Relaxed structures from a DFT study of interstitial B at the Si core of the Frank partial of vacancy type in SiC (P63mc)

They can include metastable forms and reference structures, such as a clean host or a free molecule. Learned potentials proposed many of the starting structures, and made any amorphous part.

The defect in the dipole's cell (BC360Si360, charge +1), relaxed in r2SCAN:
721
Lattice="15.9459 -19.0004 0.0069 16.0182 19.0004 0.1043 0 0 12.3107" pbc="T T T"
Si 19.472 -8.436 0.047
C 14.191 -6.489 0.047
C 21.253 -8.992 0.052
Si 24.797 -8.033 0.068
C 19.478 -6.546 0.067
C 24.794 -6.153 0.071
Si 15.975 -5.933 0.063
Si 21.231 -5.87 0.068
C 16.021 -4.061 0.095
C 21.246 -4 0.084
C 10.705 -3.708 0.064
Si 17.78 -3.444 0.095
Si 12.542 -3.337 0.097
C 17.857 -1.569 0.125
Si 16.116 -0.936 0.142
Si 21.334 -0.928 0.107
C 8.988 2.867 0.117
C 19.482 3.419 0.131
Si 10.732 3.748 0.149
Si 21.239 3.992 0.114
Si 16.027 4.058 0.139
C 10.689 5.608 0.113
Si 7.12 5.749 0.065
C 21.277 5.844 0.101
C 16.011 5.929 0.115
Si 12.457 6.377 0.114
Si 17.771 6.57 0.107
C 7.128 7.659 0.064
C 12.468 8.257 0.094
C 17.77 8.46 0.088
Si 10.659 8.685 0.085
Si 15.993 9.078 0.088
C 10.661 10.57 0.067
C 12.686 -1.511 0.176
Si 10.975 -0.869 0.228
C 16.113 0.93 0.171
C 21.148 0.89 0.167
Si 14.377 1.551 0.194
Si 19.455 1.552 0.152
C 14.291 3.411 0.153
C 11.04 0.919 0.286
Si 9.219 1.025 0.394
Si 6.355 0.23 1.224
C 4.494 -0.358 1.349
C 7.996 -3.319 1.407
Si 4.458 -2.307 1.422
Si 0.796 0.325 1.436
C 16.789 -16.752 1.477
C 18.622 -14.199 1.523
C 13.239 -14.036 1.51
Si 15.038 -13.487 1.519
Si 20.41 -13.517 1.549
C 15.044 -11.569 1.545
C 9.73 -11.105 1.523
Si 13.288 -10.822 1.539
C 7.945 -8.392 1.504
Si 11.512 -8.148 1.54
C 6.164 -5.678 1.479
Si 7.968 -5.226 1.464
C 2.629 -2.903 1.451
Si 24.265 -1.081 1.521
C 25.261 0.488 1.46
Si 27.201 0.542 1.532
C 6.351 2.287 1.48
Si 2.67 2.879 1.474
C 20.403 -11.585 1.574
Si 18.609 -10.996 1.562
C 18.598 -9.094 1.58
C 13.265 -8.931 1.555
C 23.924 -8.739 1.603
Si 16.827 -8.459 1.575
Si 22.117 -8.302 1.596
C 16.838 -6.569 1.599
C 22.115 -6.427 1.609
C 11.516 -6.266 1.556
Si 18.601 -5.944 1.606
Si 13.334 -5.833 1.588
Si 23.858 -5.696 1.608
C 18.631 -4.07 1.631
C 13.392 -3.984 1.632
C 23.828 -3.854 1.612
Si 15.173 -3.42 1.64
Si 20.372 -3.426 1.618
Si 9.813 -3.011 1.606
Si 25.502 -2.972 1.602
C 29.112 -2.931 1.581
C 20.46 -1.562 1.643
C 30.9 -0.305 1.556
Si 22.025 1.512 1.618
C 27.377 2.526 1.585
Si 29.201 3.03 1.591
Si 8.038 3.31 1.63
Si 23.895 3.772 1.595
C 8.031 5.222 1.617
C 23.934 5.622 1.607
Si 25.757 5.998 1.612
Si 9.777 6.1 1.643
Si 20.418 6.501 1.64
C 9.797 7.986 1.627
Si 7.982 8.378 1.605
C 15.124 8.423 1.631
C 20.42 8.382 1.622
Si 23.996 8.719 1.614
Si 13.33 8.943 1.629
Si 18.657 9.074 1.624
C 13.32 10.843 1.61
C 18.643 10.972 1.607
Si 11.512 11.301 1.604
Si 22.202 11.412 1.604
Si 16.86 11.632 1.606
C 11.497 13.219 1.594
C 16.843 13.554 1.589
Si 13.222 14.09 1.589
Si 18.64 14.172 1.581
Si 14.978 16.756 1.567
C 15.27 -1.555 1.683
Si 13.541 -0.915 1.713
Si 18.693 -0.941 1.664
C 13.562 0.927 1.745
C 18.676 0.922 1.717
Si 16.936 1.562 1.712
C 11.678 3.323 1.7
C 22.098 3.334 1.657
C 16.894 3.436 1.682
Si 13.407 3.992 1.688
Si 18.638 4.054 1.671
C 13.372 5.843 1.657
C 18.644 5.925 1.651
Si 15.125 6.537 1.651
C 9.946 -1.179 1.796
Si 11.822 1.508 1.8
C 8.761 -0.069 2.043
C 7.281 -0.561 2.61
Si 7.179 -2.511 2.901
Si 3.57 0.306 2.922
C 14.053 -16.689 3.02
Si 15.884 -16.096 3.023
Si 8.846 -7.851 3.043
C 8.83 -5.952 3.021
Si 5.312 -4.949 3.01
C 5.345 -3.005 2.971
C 1.723 -0.325 2.963
C 3.591 2.238 3.003
Si 5.407 2.909 3.028
C 15.92 -14.17 3.053
Si 17.719 -13.555 3.065
Si 12.392 -13.294 3.053
C 17.72 -11.635 3.094
C 12.386 -11.383 3.074
Si 15.945 -10.969 3.089
Si 21.265 -10.883 3.121
Si 10.639 -10.57 3.064
C 15.935 -9.074 3.108
C 21.252 -8.991 3.129
C 10.6 -8.68 3.072
Si 14.176 -8.367 3.101
Si 19.472 -8.435 3.125
Si 24.797 -8.033 3.142
C 14.192 -6.489 3.125
C 19.477 -6.542 3.145
C 24.797 -6.154 3.14
Si 15.975 -5.933 3.141
Si 21.231 -5.867 3.148
Si 10.657 -5.573 3.095
Si 26.527 -5.266 3.139
C 10.705 -3.708 3.142
Si 22.963 -3.302 3.136
C 26.496 -3.33 3.134
Si 28.172 -2.325 3.119
C 23.161 -1.259 3.135
C 28.08 -0.265 3.085
B 22.841 0.415 3.05
Si 29.979 0.359 3.097
Si 24.628 1.252 3.071
C 24.714 3.076 3.129
Si 26.569 3.336 3.133
C 5.386 4.874 3.08
C 26.61 5.249 3.149
Si 7.119 5.749 3.143
C 7.128 7.659 3.142
C 10.661 10.571 3.145
C 21.305 10.841 3.145
C 15.976 10.98 3.148
Si 14.177 11.553 3.145
Si 19.54 11.584 3.143
C 14.149 13.495 3.13
C 19.529 13.504 3.123
Si 15.932 14.188 3.125
C 15.906 16.117 3.107
Si 17.731 16.75 3.092
C 16.022 -4.062 3.174
C 21.237 -3.98 3.165
Si 17.781 -3.445 3.178
Si 12.542 -3.337 3.175
C 17.863 -1.57 3.211
Si 21.213 -1.006 3.212
Si 16.117 -0.938 3.224
Si 19.532 1.549 3.249
C 8.988 2.867 3.195
C 14.293 3.41 3.231
C 19.506 3.406 3.212
Si 10.731 3.748 3.227
Si 21.262 3.969 3.208
Si 16.029 4.058 3.218
C 10.689 5.608 3.19
C 21.286 5.829 3.178
C 16.011 5.929 3.193
Si 23.083 6.32 3.15
Si 12.457 6.378 3.192
Si 17.771 6.569 3.185
C 23.079 8.194 3.152
C 12.467 8.257 3.172
C 17.77 8.459 3.166
Si 10.659 8.686 3.163
Si 21.325 8.951 3.157
Si 15.993 9.078 3.166
C 12.686 -1.511 3.254
Si 10.975 -0.869 3.306
C 16.115 0.927 3.252
C 21.277 0.864 3.321
Si 14.379 1.551 3.273
C 11.039 0.919 3.364
Si 9.219 1.025 3.472
Si 6.355 0.23 4.301
C 4.494 -0.357 4.427
Si 7.968 -5.226 4.541
C 7.996 -3.319 4.485
C 2.629 -2.903 4.529
Si 4.458 -2.306 4.5
Si 0.799 0.325 4.514
C 16.791 -16.751 4.556
C 18.623 -14.198 4.6
C 13.244 -14.031 4.588
Si 15.041 -13.484 4.596
Si 20.41 -13.517 4.626
C 15.046 -11.567 4.623
C 9.734 -11.099 4.601
Si 18.61 -10.996 4.64
Si 13.29 -10.82 4.617
C 13.266 -8.929 4.633
C 7.945 -8.391 4.582
Si 11.512 -8.148 4.618
C 11.516 -6.266 4.634
C 6.163 -5.677 4.556
C 30.906 -0.304 4.636
C 25.374 0.445 4.592
Si 27.256 0.533 4.635
C 6.351 2.287 4.558
Si 2.671 2.879 4.552
Si 14.981 16.757 4.646
C 20.404 -11.585 4.652
C 18.598 -9.094 4.657
C 23.924 -8.739 4.678
Si 16.827 -8.459 4.654
Si 22.117 -8.302 4.672
C 16.839 -6.569 4.677
C 22.115 -6.427 4.683
Si 18.601 -5.945 4.688
Si 13.334 -5.833 4.666
Si 23.858 -5.695 4.672
C 18.633 -4.07 4.713
C 13.392 -3.984 4.71
C 23.827 -3.853 4.665
Si 15.173 -3.421 4.719
Si 20.375 -3.428 4.727
Si 9.813 -3.011 4.684
Si 25.508 -2.981 4.674
C 29.115 -2.932 4.66
Si 24.291 -1.088 4.7
C 27.392 2.531 4.665
Si 29.209 3.035 4.67
Si 8.037 3.31 4.708
C 22.121 3.324 4.742
Si 23.905 3.796 4.683
C 8.03 5.222 4.694
C 23.942 5.64 4.682
C 13.372 5.843 4.734
C 18.646 5.923 4.724
Si 25.764 6.006 4.693
Si 9.777 6.101 4.721
Si 15.125 6.537 4.728
Si 20.421 6.498 4.714
C 9.797 7.987 4.704
Si 7.982 8.378 4.683
C 15.124 8.423 4.708
C 20.421 8.38 4.697
Si 23.997 8.721 4.691
Si 13.329 8.943 4.707
Si 18.658 9.073 4.7
C 13.32 10.844 4.688
C 18.643 10.972 4.685
Si 11.512 11.302 4.682
Si 22.202 11.413 4.681
Si 16.86 11.632 4.684
C 11.498 13.22 4.672
C 16.842 13.554 4.667
Si 13.223 14.09 4.667
Si 18.64 14.172 4.658
C 15.27 -1.556 4.762
C 20.465 -1.566 4.772
Si 13.541 -0.916 4.791
Si 18.701 -0.943 4.76
C 13.562 0.926 4.822
C 18.704 0.919 4.782
Si 16.954 1.561 4.782
C 11.678 3.323 4.777
C 16.9 3.435 4.757
Si 13.407 3.992 4.765
Si 18.645 4.05 4.752
C 9.945 -1.179 4.873
Si 11.822 1.508 4.877
Si 22.241 1.492 4.962
C 8.76 -0.069 5.12
C 7.281 -0.561 5.688
C 5.345 -3.005 6.049
Si 7.178 -2.511 5.979
C 1.724 -0.324 6.043
Si 3.57 0.306 6.001
Si 24.531 1.276 6.049
C 14.055 -16.689 6.1
Si 15.885 -16.095 6.102
C 15.921 -14.17 6.131
Si 17.719 -13.554 6.143
Si 12.395 -13.291 6.131
Si 10.641 -10.568 6.143
Si 8.846 -7.851 6.12
C 8.83 -5.952 6.098
Si 5.312 -4.949 6.088
C 3.591 2.238 6.082
Si 5.407 2.909 6.106
C 17.72 -11.635 6.172
C 12.389 -11.38 6.152
Si 15.945 -10.969 6.167
Si 21.266 -10.884 6.199
C 15.935 -9.073 6.186
C 21.253 -8.992 6.205
C 10.6 -8.678 6.151
Si 14.176 -8.367 6.179
Si 19.472 -8.436 6.203
Si 24.797 -8.032 6.216
C 14.192 -6.489 6.203
C 19.479 -6.547 6.223
C 24.795 -6.151 6.21
Si 15.975 -5.933 6.22
Si 21.233 -5.871 6.23
Si 10.657 -5.573 6.172
Si 26.525 -5.264 6.218
C 21.251 -4.001 6.248
C 10.705 -3.709 6.219
Si 22.987 -3.311 6.227
C 26.494 -3.331 6.214
Si 28.174 -2.329 6.198
C 23.161 -1.417 6.208
C 28.106 -0.268 6.172
Si 29.987 0.357 6.182
C 24.73 3.104 6.208
Si 26.57 3.336 6.213
C 5.386 4.874 6.158
C 26.616 5.255 6.227
Si 7.119 5.749 6.22
Si 23.082 6.326 6.227
C 7.129 7.659 6.219
C 23.079 8.199 6.229
C 12.467 8.257 6.249
C 17.771 8.459 6.242
Si 10.659 8.686 6.241
Si 21.324 8.952 6.233
Si 15.993 9.078 6.243
C 10.661 10.571 6.222
C 21.304 10.842 6.222
C 15.976 10.98 6.226
Si 14.177 11.553 6.223
Si 19.539 11.584 6.22
C 14.149 13.495 6.209
C 19.528 13.504 6.201
Si 15.932 14.188 6.203
C 15.906 16.117 6.186
Si 17.732 16.751 6.171
C 16.023 -4.062 6.252
Si 17.781 -3.444 6.259
Si 12.542 -3.337 6.253
C 17.861 -1.57 6.292
C 12.685 -1.512 6.331
Si 16.119 -0.937 6.302
Si 21.359 -0.919 6.304
C 16.124 0.928 6.323
Si 19.536 1.545 6.338
Si 14.384 1.551 6.347
C 8.988 2.867 6.272
C 14.294 3.41 6.307
C 19.5 3.413 6.29
Si 10.731 3.748 6.303
Si 21.26 3.973 6.284
Si 16.031 4.056 6.294
C 10.689 5.608 6.267
C 21.285 5.834 6.251
C 16.012 5.928 6.269
Si 12.456 6.378 6.269
Si 17.772 6.568 6.261
Si 10.974 -0.869 6.383
C 11.037 0.919 6.44
C 21.27 0.902 6.404
Si 9.218 1.025 6.549
Si 6.355 0.23 7.379
C 4.494 -0.358 7.505
C 16.791 -16.752 7.635
C 6.163 -5.677 7.634
Si 7.968 -5.226 7.619
C 7.996 -3.319 7.562
C 2.629 -2.903 7.607
Si 4.458 -2.307 7.577
Si 0.799 0.324 7.595
C 25.296 0.45 7.602
C 6.351 2.287 7.635
Si 2.671 2.879 7.63
C 18.623 -14.199 7.679
C 13.241 -14.035 7.666
Si 15.039 -13.486 7.675
Si 20.41 -13.517 7.704
C 15.045 -11.569 7.701
C 20.404 -11.585 7.729
C 9.734 -11.098 7.679
Si 18.61 -10.997 7.718
Si 13.289 -10.821 7.696
C 18.598 -9.096 7.735
C 13.265 -8.93 7.712
Si 16.828 -8.459 7.732
C 7.945 -8.39 7.659
Si 11.512 -8.148 7.696
C 11.516 -6.266 7.712
Si 13.334 -5.833 7.744
C 29.113 -2.933 7.739
Si 24.234 -1.098 7.732
C 30.907 -0.306 7.718
Si 27.217 0.53 7.687
C 27.381 2.522 7.742
Si 29.202 3.029 7.747
C 16.842 13.554 7.745
Si 13.221 14.089 7.746
Si 18.64 14.172 7.736
Si 14.979 16.756 7.725
C 23.926 -8.74 7.755
Si 22.119 -8.307 7.751
C 16.841 -6.569 7.755
C 22.117 -6.437 7.763
Si 18.605 -5.942 7.765
Si 23.864 -5.709 7.759
C 18.64 -4.067 7.789
C 13.391 -3.984 7.787
C 23.841 -3.888 7.758
Si 15.172 -3.42 7.796
Si 20.388 -3.412 7.793
Si 9.813 -3.011 7.762
Si 25.497 -2.975 7.757
C 15.267 -1.556 7.837
C 20.484 -1.551 7.822
Si 18.722 -0.94 7.83
Si 8.038 3.31 7.785
C 22.104 3.348 7.827
C 16.896 3.437 7.834
Si 23.892 3.802 7.752
Si 13.407 3.992 7.841
Si 18.641 4.053 7.826
C 8.031 5.222 7.772
C 23.939 5.646 7.758
C 13.372 5.843 7.811
C 18.644 5.927 7.801
Si 25.762 6.006 7.767
Si 9.777 6.1 7.798
Si 15.125 6.537 7.805
Si 20.419 6.501 7.79
C 9.798 7.985 7.782
Si 7.984 8.378 7.76
C 15.124 8.423 7.785
C 20.421 8.383 7.774
Si 23.997 8.722 7.769
Si 13.33 8.943 7.784
Si 18.658 9.074 7.777
C 13.32 10.843 7.765
C 18.643 10.972 7.762
Si 11.512 11.301 7.76
Si 22.202 11.413 7.759
Si 16.86 11.632 7.761
C 11.496 13.218 7.751
Si 13.54 -0.915 7.867
C 13.56 0.926 7.894
C 18.688 0.923 7.865
Si 16.949 1.561 7.861
C 11.677 3.323 7.853
C 9.946 -1.179 7.951
Si 11.821 1.508 7.952
Si 22.185 1.501 7.99
C 8.761 -0.069 8.198
C 7.281 -0.561 8.766
C 5.345 -3.005 9.126
Si 7.179 -2.511 9.057
C 1.724 -0.325 9.121
Si 3.57 0.305 9.079
Si 24.489 1.273 9.067
C 14.049 -16.691 9.177
Si 15.882 -16.097 9.179
C 15.919 -14.172 9.209
Si 17.718 -13.556 9.221
Si 12.388 -13.297 9.208
C 17.72 -11.636 9.25
C 12.386 -11.384 9.23
Si 15.945 -10.97 9.245
Si 10.639 -10.569 9.221
C 10.6 -8.679 9.229
Si 8.846 -7.851 9.199
C 8.83 -5.952 9.176
Si 5.312 -4.949 9.166
C 28.07 -0.269 9.241
C 3.591 2.238 9.16
Si 5.407 2.909 9.184
C 5.386 4.874 9.236
Si 17.731 16.75 9.249
Si 21.266 -10.885 9.277
C 15.935 -9.074 9.264
C 21.253 -8.995 9.284
Si 14.176 -8.367 9.257
Si 19.472 -8.437 9.28
Si 24.8 -8.038 9.298
C 14.192 -6.489 9.281
C 19.478 -6.548 9.3
C 24.799 -6.165 9.297
Si 15.976 -5.932 9.297
Si 21.233 -5.871 9.304
Si 10.657 -5.573 9.25
Si 26.522 -5.265 9.296
C 16.023 -4.061 9.329
C 21.249 -4.004 9.32
C 10.705 -3.708 9.297
Si 17.783 -3.443 9.331
Si 12.542 -3.337 9.33
Si 22.986 -3.317 9.297
C 26.492 -3.333 9.293
Si 28.163 -2.33 9.275
C 23.148 -1.42 9.283
Si 29.972 0.357 9.255
C 8.988 2.867 9.35
C 24.704 3.092 9.276
Si 26.554 3.325 9.287
C 26.607 5.246 9.303
C 10.689 5.608 9.345
Si 7.12 5.749 9.298
C 21.28 5.844 9.332
C 16.011 5.93 9.346
Si 23.079 6.328 9.303
Si 12.458 6.377 9.346
Si 17.771 6.571 9.337
C 7.129 7.659 9.297
C 23.079 8.2 9.307
C 12.469 8.256 9.327
C 17.77 8.461 9.32
Si 10.661 8.684 9.319
Si 21.323 8.953 9.311
Si 15.993 9.078 9.321
C 10.664 10.567 9.3
C 21.304 10.842 9.3
C 15.975 10.981 9.304
Si 14.176 11.553 9.301
Si 19.539 11.584 9.298
C 14.148 13.495 9.287
C 19.528 13.504 9.279
Si 15.931 14.187 9.281
C 15.905 16.116 9.264
C 17.861 -1.57 9.36
C 12.685 -1.511 9.408
Si 16.119 -0.937 9.375
Si 21.348 -0.918 9.364
C 16.106 0.928 9.395
Si 19.52 1.55 9.413
Si 14.375 1.551 9.421
C 14.29 3.411 9.384
C 19.491 3.418 9.368
Si 10.732 3.748 9.381
Si 21.25 3.984 9.358
Si 16.027 4.058 9.369
Si 10.974 -0.869 9.46
C 11.04 0.919 9.518
C 21.255 0.91 9.475
Si 9.219 1.025 9.626
Si 6.355 0.23 10.457
C 7.996 -3.319 10.64
C 4.494 -0.358 10.583
C 16.789 -16.753 10.712
C 13.237 -14.038 10.743
C 7.944 -8.391 10.738
C 6.163 -5.678 10.712
Si 7.968 -5.226 10.697
C 2.629 -2.903 10.684
Si 4.458 -2.307 10.655
Si 0.795 0.324 10.671
C 25.247 0.467 10.671
C 6.351 2.287 10.713
Si 2.67 2.878 10.707
C 18.622 -14.199 10.756
Si 15.037 -13.488 10.752
Si 20.41 -13.517 10.782
C 15.044 -11.57 10.778
C 20.404 -11.586 10.807
C 9.732 -11.102 10.756
Si 18.609 -10.997 10.795
Si 13.288 -10.823 10.773
C 18.598 -9.096 10.813
C 13.265 -8.931 10.789
C 23.926 -8.741 10.836
Si 16.828 -8.459 10.809
Si 22.118 -8.306 10.828
Si 11.512 -8.148 10.774
C 16.84 -6.569 10.832
C 22.117 -6.436 10.841
C 11.516 -6.266 10.789
Si 18.603 -5.942 10.84
Si 13.334 -5.833 10.822
Si 23.863 -5.709 10.836
C 23.839 -3.887 10.837
Si 9.813 -3.011 10.839
Si 25.494 -2.972 10.832
C 29.11 -2.931 10.817
Si 24.222 -1.098 10.792
C 30.898 -0.306 10.793
Si 27.187 0.534 10.759
C 27.371 2.519 10.817
Si 29.195 3.026 10.823
Si 23.882 3.797 10.826
C 8.031 5.222 10.85
C 23.935 5.641 10.834
Si 25.758 6.001 10.844
Si 7.984 8.377 10.839
Si 23.996 8.72 10.847
C 13.32 10.843 10.843
C 18.643 10.973 10.84
Si 11.512 11.301 10.838
Si 22.202 11.412 10.837
Si 16.859 11.632 10.839
C 11.495 13.218 10.829
C 16.842 13.554 10.822
Si 13.22 14.089 10.823
Si 18.64 14.172 10.814
Si 14.976 16.755 10.802
C 18.637 -4.068 10.864
C 13.391 -3.984 10.864
Si 15.172 -3.42 10.872
Si 20.384 -3.415 10.859
C 15.269 -1.555 10.914
C 20.472 -1.556 10.89
Si 13.54 -0.915 10.944
Si 18.711 -0.941 10.898
C 18.648 0.921 10.926
Si 16.925 1.562 10.929
Si 8.038 3.31 10.863
C 11.677 3.323 10.932
C 16.888 3.438 10.911
C 22.091 3.352 10.902
Si 13.407 3.992 10.92
Si 18.632 4.058 10.899
C 13.372 5.843 10.89
C 18.641 5.93 10.88
Si 9.778 6.1 10.876
Si 15.125 6.537 10.883
Si 20.416 6.505 10.868
C 9.798 7.985 10.86
C 15.124 8.423 10.864
C 20.42 8.386 10.854
Si 13.33 8.943 10.862
Si 18.657 9.075 10.856
C 9.946 -1.179 11.029
C 13.561 0.927 10.975
Si 11.822 1.508 11.032
Si 22.136 1.507 11.044
C 8.762 -0.069 11.276
C 7.281 -0.56 11.844
Si 7.179 -2.511 12.134
Si 5.312 -4.949 12.243
C 5.345 -3.005 12.204
C 1.723 -0.325 12.197
Si 3.57 0.305 12.156
Si 24.456 1.28 12.169
C 3.591 2.238 12.237
C 14.047 -16.691 12.253
Si 15.881 -16.097 12.256
C 15.918 -14.172 12.286
Si 17.717 -13.556 12.298
Si 12.387 -13.297 12.286
C 17.719 -11.636 12.327
C 12.385 -11.385 12.308
Si 15.944 -10.97 12.322
Si 10.638 -10.572 12.298
C 15.935 -9.074 12.341
C 10.599 -8.681 12.306
Si 14.176 -8.367 12.334
Si 8.846 -7.852 12.276
C 8.83 -5.952 12.254
Si 10.657 -5.573 12.328
C 28.057 -0.267 12.315
Si 29.968 0.358 12.33
Si 5.407 2.909 12.261
C 24.704 3.094 12.348
C 5.386 4.874 12.313
C 15.905 16.117 12.341
Si 17.731 16.75 12.326
Si 21.266 -10.884 12.355
Si 26.523 -5.265 12.374
Si 22.981 -3.309 12.366
C 26.488 -3.332 12.371
Si 28.162 -2.329 12.352
C 23.142 -1.409 12.36
Si 26.553 3.324 12.362
C 26.605 5.244 12.38
Si 23.08 6.32 12.383
C 23.079 8.194 12.386
Si 21.324 8.951 12.39
C 21.304 10.841 12.378
C 15.976 10.98 12.381
Si 14.176 11.553 12.379
Si 19.539 11.584 12.376
C 14.149 13.495 12.364
C 19.529 13.504 12.356
Si 15.932 14.187 12.358
